DFT results

compound  space group  case  functional  remark  result
indium gallium oxide (amorphous, 2 In per 1 Ga)  -  In atom (bonded to 4 O and 1 H; to 5 O without the defect; 1.97 Å from the defect) at an O vacancy holding one H (charge -1; as H on metal; the missing O was bonded to 2 In and 1 Ga; nearest metals Ga at 1.9 Å, In at 2.2 Å, In at 2.3 Å, In at 3.0 Å and In at 3.6 Å)  LAK on r2SCAN geometries  such values missed their lab check, which had only other elements; a learned potential made the glass; it may ionize in a larger cell; metals trap two of the electrons, and in HSE06 such forms are almost never as stable as charge +1; includes a lasting rearrangement of the glass  indium-115 quadrupolar coupling C_Q -175 MHz
amorphous indium gallium zinc oxide with an atomic ratio of In:Ga:Zn = 2:1:1  -  nearest metal to an H on metal at an O vacancy holding one H (charge -1; with two electrons trapped on metals)  LAK ΔSCF on r2SCAN geometries  not checked against measurements; a learned potential made the glass; without the cell's charged background, about 0.2 eV higher per unit of positive charge; most sites may ionize in a larger cell; some sites include a lasting rearrangement of the glass; most sites are probably less stable than at charge +1  In 3d BE shift vs. the defect-free film's In mean (average of 10 In sites) -0.13 eV; In 3d binding energy minus its mean value in the defect-free film (minimum over 10 In sites) -0.58 eV; In 3d core-level binding energy shift relative to the In average in the defect-free film (maximum over 10 sites where the atom is In) 0.15 eV; mean core-level binding-energy shift ΔEB of In 3d (6 sites bonded to 4 O and 1 H, zero at the In average of the defect-free film) -0.03 eV; mean core-level binding-energy shift ΔEB of In 3d (4 sites bonded to 5 O and 1 H, zero at the In average of the defect-free film) -0.29 eV; Zn 2p BE shift vs. the defect-free film's Zn mean (average of 13 Zn sites) -0.01 eV
zincite (zinc oxide)  -  Rh replacing Zn (Rh_Zn), charge +1, spin 1, about C3v symmetry, nucleus: Zn with 4 O at 1.96 to 1.97 Å, 3.34 Å from the atom with the most spin, mean of 6 alike  HSE06  -  ⁶⁷Zn quadrupolar coupling constant CQ 6.17 MHz; EFG asymmetry (Vxx − Vyy)/Vzz 0.21; net spin within the atom's Voronoi cell 0.006 electrons; p-orbital spin population in the atom's PAW sphere 0.001 electrons; atomic d spin population ρd (PAW sphere) 0.005 electrons
Zr2Al2O7 in the amorphous state  -  reaction Zr-O + HCl → Zr-Cl + H-O of one molecule with one Zr-O bond, lowest found in a search over such bonds  r2SCAN on r2SCAN+rVV10 geometries  the same calculation in r2SCAN+rVV10 missed its lab check on reaction energies; a learned potential made the glass; the search is unsure in glasses with a metal; the attacked bond doesn't fully break  E(product) − E(empty glass) − E(free molecule) 0.07 eV
Bi atom occupying an Zr site in amorphous Ru50Zr50  -  mean over sites  RPBE on r2SCAN geometries  the same calculation in r2SCAN missed its lab check; a learned potential made the glass; only 1 site gave a value; sites were chosen for an easy hop of the host's atom  relative activation energy for vacancy hopping vs Zr (barrier difference less binding) -0.41 eV
cubic carbon (C)  Fd-3m, No. 227  Al–B defect pair (Al_C–B_C), charge +1, spin 1/2, about Cs symmetry, nucleus: C with 4 C at 1.50 to 1.56 Å, 1.5 Å from the atom with the most spin, mean of 2 alike  r2SCAN on HSE06 geometries  probably depends on the cell's size  net spin within the atom's Voronoi cell 0.014 electrons
amorphous indium gallium zinc oxide with an atomic ratio of In:Ga:Zn = 2:3:1  -  In atom (with a share of the trapped electrons; neighbours O at 2.12, 2.22, 2.30 and 2.40 Å; nearest metal Ga at 2.75 Å; 1.8 Å from the defect) at an O vacancy (charge 0; the missing O was bonded to 1 In, 1 Ga and 1 Zn; nearest metals In at 1.8 Å, Ga at 2.0 Å, Zn at 2.2 Å, In at 3.3 Å and In at 3.5 Å)  r2SCAN  not checked against measurements; a learned potential made the glass; includes a lasting rearrangement of the glass; with the core hole its sign may differ  initial-state In 1s core-level binding energy shift relative to the In average in the defect-free film 0.56 eV; initial-state In 1s core-level binding energy shift relative to the same atom in the defect-free structure 0.17 eV
In silicate In-O scission by H2O2(aq) (cluster model In(OH)2(H2O)-OSi(OH)3, no O-O scission)  -  3 further explicit waters, etchant at 1 mol/L, a path on which the metal first binds the new group  PBE0-D3(BJ)/SMD//B3LYP-D4  this method missed its lab check; includes the metal's uptake of water; the metal may hold too few waters; forms with a further bridge, which can be much lower, were left out  Gibbs energy ΔG at 25 °C of the third intermediate referenced to the separated reactants (uncleaved bond, new ligand other than water at the metal centre) -3.7 kJ mol⁻¹; Gibbs energy ΔG of the post-reactive complex relative to the reactants at infinite separation (25 °C) -11.2 kJ mol⁻¹
adsorbate-free Mo(110)  -  one impact of a neutral 25 eV Kr atom, incident along the normal, on a line that passes 0.87 Å from Mo at the top and 0.84 Å from Mo 2.1 Å below the top, slab at 0 K  r2SCAN molecular dynamics  one trajectory, not a mean  final KE of the retained atoms (t = 393 fs) 4.80 eV; ΔE_pot at end of run (393 fs) 6.53 eV; energy transferred to the surrounding solid, modelled by damping, over the full 393 fs trajectory 10.72 eV
cubic zirconium carbide (ZrC)  Fm-3m, No. 225  Fe diffusing by the vacancy mechanism, on C's site, paired with a vacancy of C  r2SCAN  this method missed its lab check  extrinsic diffusion activation energy (fixed vacancy concentration) 2.21 eV
GaN(10-10) (bare)  -  band of the antisymmetric deformation of CH3 bonded to N (the higher in wavenumber of 2 such; 2 modes per cell) at the reacting site after the step SiMe3(NMe2) → SiMe3* + NMe2*, 1.0 nm² cell  r2SCAN+rVV10  the product may have lower forms  position of the band's lowest-lying mode in the harmonic approximation 1486 1/cm; highest harmonic frequency in the band 1501 1/cm
V_O + 1H defect complex in low-density a-InGaZnO4, ρ = 4.75 g cm⁻³  -  mean over sites  r2SCAN + transition-state theory  a learned potential made the glass; not checked against measurements  log10(rate/s⁻¹) at T = 100 °C, metal-bound H hopping to another metal by the lowest-barrier path, charge +1 -6.2; log10(rate/s⁻¹) at T = 250 °C, metal-bound H hopping to another metal by the lowest-barrier path, charge +1 -0.4